An O atom (bonded to 4 Zn at 1.97 to 1.98 Å) in amorphous In-Zn oxide (In:Zn = 1:2) (defect-free, quenched sample 5) was studied in r2SCAN (remark: such values missed their lab check; a learned potential made the glass), where its ¹⁷O C_Q equals 1.52 MHz and its quadrupole asymmetry parameter η equals 0.14. Within HSE06 on r²SCAN geometries, an O atom (bonded to 1 Ga and 2 Zn at 1.81 to 1.94 Å) in In-Ga-Zn oxide (amorphous, 1:4:1 metal atomic ratio) (defect-free quenched configuration #6) (remark: such values missed their lab check; a learned potential made the glass) is found to have a ¹⁷O C_Q of 4.44 MHz. An O atom (bonded to 1 In and 2 Ga; 2.43 Å from the defect) at an O vacancy holding two H (charge +2; as one H on metal and a hydroxyl; the missing O was bonded to 1 In, 1 Ga and 1 Zn; nearest metals Zn at 1.9 Å, Ga at 1.9 Å, In at 2.3 Å, Ga at 3.3 Å and In at 3.7 Å) in amorphous In-Ga-Zn oxide (In:Ga:Zn = 3:2:1) was studied in LAK on r²SCAN geometries (remark: such values missed their lab check; a learned potential made the glass), where its ¹⁷O C_Q equals 5.31 MHz. Within HSE06 on r²SCAN geometries, an O atom (bonded to 1 In and 3 Ga; to 3 Ga without the defect; 2.55 Å from the defect) at an O vacancy holding two H (charge +2; as one H on metal and a hydroxyl; the missing O was bonded to 1 In and 2 Ga; nearest metals Ga at 1.8 Å, Ga at 1.9 Å, In at 2.3 Å, Ga at 3.1 Å and Ga at 3.3 Å) in amorphous In-Ga mixed oxide with a molar In-to-Ga ratio of 1:5 (remark: such values missed their lab check; a learned potential made the glass) is found to have a ¹⁷O C_Q of 3.68 MHz. Within LAK on r²SCAN geometries, an O atom (bonded to 1 In and 3 Ga; 3.82 Å from the defect) at interstitial H (charge +1; as a hydroxyl; nearest metals Ga at 2.4 Å, In at 2.6 Å, Ga at 3.1 Å, Ga at 3.2 Å and In at 3.2 Å) in amorphous In-Ga oxide (In:Ga = 1:2) (remark: such values missed their lab check; a learned potential made the glass; includes a lasting rearrangement of the glass) is found to have a ¹⁷O C_Q of 1.91 MHz. Within HSE06 on r²SCAN geometries, an O atom (bonded to 4 Zn; 2.65 Å from the defect) at interstitial H (charge +1; as a hydroxyl; nearest metals Zn at 2.4 Å, Zn at 2.5 Å, Zn at 2.5 Å, Zn at 2.6 Å and Zn at 2.8 Å) in amorphous Ga-Zn mixed oxide with a molar Ga-to-Zn ratio of 1:5 (remark: such values missed their lab check; a learned potential made the glass; includes a lasting rearrangement of the glass; the sign means little, as η is near 1) is found to have a ¹⁷O C_Q of 1.87 MHz. An O atom (bonded to 3 In and 1 Zn; 2.58 Å from the defect) at an O vacancy holding one H (charge -1; as H on metal; the missing O was bonded to 3 In; nearest metals In at 1.9 Å, In at 2.0 Å, In at 2.7 Å, Zn at 3.0 Å and Zn at 3.1 Å) in amorphous In-Zn mixed oxide with a molar In-to-Zn ratio of 2:1 was studied in HSE06 on r²SCAN geometries (remark: such values missed their lab check; a learned potential made the glass; it may ionize in a larger cell; metals trap two of the electrons, and in HSE06 such forms are almost never as stable as charge +1), where its ¹⁷O C_Q equals 2.52 MHz. An O atom (bonded to 2 In, 1 Ga and 1 Zn; 3.57 Å from the defect) at an O vacancy holding two H (charge +2; as one H on metal and a hydroxyl; the missing O was bonded to 2 In and 1 Ga; nearest metals Ga at 1.8 Å, In at 2.0 Å, In at 2.3 Å, In at 3.2 Å and In at 3.5 Å) in In-Ga-Zn oxide (amorphous, 10:1:1 metal atomic ratio) was studied in r2SCAN (remark: such values missed their lab check; a learned potential made the glass), where its ¹⁷O C_Q equals 3.31 MHz and its quadrupole asymmetry parameter η equals 0.39. An O atom (bonded to 3 In; 3.17 Å from the defect) at interstitial H (charge +1; as a hydroxyl; nearest metals In at 2.6 Å, In at 2.7 Å, In at 3.1 Å, In at 3.3 Å and In at 3.4 Å) in In2O3 (amorphous) was studied in LAK on r²SCAN geometries (remark: such values missed their lab check; a learned potential made the glass; includes a lasting rearrangement of the glass; the sign means little, as η is near 1), where its ¹⁷O C_Q equals 3.55 MHz. Within HSE06 on r²SCAN geometries, an O atom (bonded to 3 Ga; 2.92 Å from the defect) at an O vacancy (charge 0; the missing O was bonded to 4 Ga; nearest metals Ga at 2.0 Å, Ga at 2.1 Å, Ga at 2.3 Å, Ga at 2.3 Å and Ga at 3.1 Å) in Ga2O3 (amorphous) (remark: such values missed their lab check; a learned potential made the glass) is found to have a ¹⁷O C_Q of 6.06 MHz. Within LAK on r²SCAN geometries, an O atom (bonded to 2 In and 2 Zn; 2.97 Å from the defect) at an O vacancy holding one H (charge -1; as H on metal; the missing O was bonded to 1 In and 2 Zn; nearest metals Zn at 1.9 Å, Zn at 2.0 Å, In at 2.4 Å, In at 2.7 Å and Zn at 2.8 Å) in In-Ga-Zn oxide (amorphous, 5:1:6 metal atomic ratio) (remark: such values missed their lab check; a learned potential made the glass; metals trap two of the electrons, and in HSE06 such forms are almost never as stable as charge +1; the sign means little, as η is near 1) is found to have a ¹⁷O C_Q of 2.53 MHz. An O atom (bonded to 2 In and 2 Zn; 3.23 Å from the defect) at an O vacancy (charge 0; the missing O was bonded to 1 In and 3 Zn; nearest metals In at 1.7 Å, Zn at 1.8 Å, Zn at 2.1 Å, Zn at 2.5 Å and In at 3.3 Å) in amorphous In-Zn mixed oxide with a molar In-to-Zn ratio of 1:3 was studied in HSE06 on r²SCAN geometries (remark: such values missed their lab check; a learned potential made the glass; it may ionize in a larger cell; the sign means little, as η is near 1), where its ¹⁷O C_Q equals -2.40 MHz. Within r2SCAN, an O atom (bonded to 4 Zn at 1.93 to 2.20 Å) in amorphous In-Ga-Zn oxide (In:Ga:Zn = 1:3:6) (defect-free, quenched sample 6) (remark: such values missed their lab check; a learned potential made the glass; the sign means little, as η is near 1) is found to have a ¹⁷O C_Q of -1.23 MHz and a quadrupole asymmetry parameter η of 0.94. Within LAK on r²SCAN geometries, an O atom (bonded to 3 Ga; 3.68 Å from the defect) at interstitial H (charge -1; as a hydroxyl; nearest metals Ga at 2.5 Å, Ga at 2.8 Å, Ga at 2.8 Å, Ga at 2.8 Å and Zn at 3.2 Å) in amorphous Ga-Zn mixed oxide with a molar Ga-to-Zn ratio of 5:1 (remark: such values missed their lab check; a learned potential made the glass; metals trap two of the electrons) is found to have a ¹⁷O C_Q of -4.68 MHz. Within LAK on r²SCAN geometries, an O atom (bonded to 3 Ga; 3.01 Å from the defect) at an O vacancy (charge 0; the missing O was bonded to 1 Ga and 2 Zn; nearest metals Zn at 1.3 Å, Ga at 1.6 Å, Zn at 1.7 Å, Zn at 3.4 Å and Ga at 3.5 Å) in amorphous Ga-Zn mixed oxide with a molar Ga-to-Zn ratio of 1:2 (remark: such values missed their lab check; a learned potential made the glass) is found to have a ¹⁷O C_Q of 5.36 MHz. Within LAK on r²SCAN geometries, an O atom (bonded to 3 In and 1 Ga; to 2 In and 1 Ga without the defect; 2.64 Å from the defect) at interstitial H (charge -1; as H on metal; nearest metals In at 1.9 Å, In at 2.0 Å, Zn at 2.7 Å, Ga at 2.9 Å and In at 3.4 Å) in In-Ga-Zn oxide (amorphous, 3:1:1 metal atomic ratio) (remark: such values missed their lab check; a learned potential made the glass; usually not the lowest form at this charge) is found to have a ¹⁷O C_Q of -3.17 MHz.